First-principles data

Al5Mn2V (I4/mmm), neutral point defect H_i, 32-atom cell, from the pure elements by MACE-MPA-0 (machine-learned potential) => energy of formation 0.4 eV
Al6CoRh3Ru2 (I4/mmm), neutral point defect Ru_Rh (site 2 of 2), 24-atom cell, from the pure elements by DFT-HSE06 (remark: doubtful: it includes the strain energy of another functional's geometry) => energy of formation 0.9 eV
Al2Ga2B3P7 (Cm), neutral point defect P_B (site 3 of 3), 42-atom cell, from the pure elements by PET-OMat-S (machine-learned potential) => energy of formation 0.9 eV
ScPd5In2 (I4/mmm), neutral Sc vacancy, 32-atom cell, from the pure elements by DFT-r2SCAN => energy of formation 4.6 eV
TaTi3Ge2Si6 (C222), neutral point defect Va_Si (14-fold site), 24-atom cell, from the pure elements by vdW-DF-cx (remark: doubtful: it includes the strain energy of another functional's geometry) => energy of formation 2.6 eV
SnCu2MgTe4 (P-42m), neutral point defect Va_Cu, 32-atom cell, from the pure elements by DFT-r2SCAN => energy of formation 0.5 eV
NbTaY6O14 (C2/m), neutral point defect Va_O (site 4 of 5), 44-atom cell, from the pure elements by DFT-PBEsol => energy of formation 6.9 eV
Ga7N3As4 (R3), neutral point defect Va_Ga (site 3 of 3), 42-atom cell, from the pure elements by DFT-r2SCAN => energy of formation 3.3 eV
VTi2CN2 (I4mm), neutral point defect Va_N (next to 5 Ti and 1 V), 30-atom cell, from the pure elements by DFT-r2SCAN => energy of formation 2.6 eV
Zn3RuCa2 (R-3m), neutral point defect Ca_Ru, 24-atom cell, from the pure elements by SevenNet-0 (machine-learned potential) => energy of formation 0.6 eV
K3OBr (P4/mbm), neutral point defect Va_Br, 30-atom cell, from the pure elements by DFT-HSE06 (remark: doubtful: it includes the strain energy of another functional's geometry) => energy of formation 4.3 eV
Bi3AsS3 (P21/m), neutral point defect Va_Bi (next to 1 As and 6 S), 28-atom cell, from the pure elements by vdW-DF3-opt2 (remark: doubtful: it includes the strain energy of another functional's geometry) => energy of formation 4.0 eV
Al2PtHf2 (P4/mbm), neutral point defect Hf_Pt, 40-atom cell, from the pure elements by PET-MAD-S 1.6 (machine-learned potential) => energy of formation 3.9 eV
Cu3Ti5 (P4/mmm), neutral point defect Va_Cu (site 1 of 2), 32-atom cell, Cu-rich by DFT (LDA) (remark: doubtful: it includes the strain energy of another functional's geometry) => energy of formation 1.6 eV
PdK5O2Br (P4/mmm), neutral point defect Pd_Br, 36-atom cell, from the pure elements by PET-OMat-S (machine-learned potential) => energy of formation 4.0 eV
ordered Ge0.625Si0.375 (Pm), neutral point defect Va_Si (site 2 of 3), 32-atom cell, Ge-rich by DFT-HSE06 (remark: doubtful: it includes the strain energy of another functional's geometry) => energy of formation 3.5 eV
La5GeSe4 (I4/m), neutral La vacancy (next to 1 Ge and 5 Se), 30-atom cell, from the pure elements by DFT-r2SCAN => energy of formation 2.8 eV
Fe6ZrP4 (P-6m2), neutral point defect Fe_P (9-fold site), 33-atom cell, from the pure elements by SevenNet-0 (machine-learned potential) => energy of formation 2.4 eV
Al2GaIn4As7 (R3m), neutral point defect In_i, 42-atom cell, from the pure elements by r2SCAN+D3(BJ)-ATM (remark: doubtful) => energy of formation 2.6 eV
InAu (P21/m), neutral point defect Va_Au, 24-atom cell, Au-rich by DFT-PBEsol (remark: doubtful: it relaxed to a cell whose proportions differ from the given one's by over 8%) => energy of formation 0.9 eV
Si8C7Ge (Pmm2), neutral point defect Va_Si (site 4 of 6), 32-atom cell, from the pure elements by MACE-MPA-0 (machine-learned potential) => energy of formation 5.2 eV
In2Cu2NiRhZr2 (P-4m2), neutral point defect In_Ni, 32-atom cell, from the pure elements by r2SCAN+rVV10 => energy of formation 1.1 eV
Ni7B3 (P63mc), neutral point defect C_i, 40-atom cell, Ni-rich by DFT-HSE06 (remark: doubtful: it includes the strain energy of another functional's geometry) => energy of formation 2.0 eV
CuZr2Hf (P4/mmm), neutral point defect Cu_Zr, 32-atom cell, from the pure elements by DFT-PBEsol => energy of formation 0.9 eV